Q: What does DFT-LDA give for NbF4 (space group I4/mmm)?
A: The incompressibility is 77 GPa.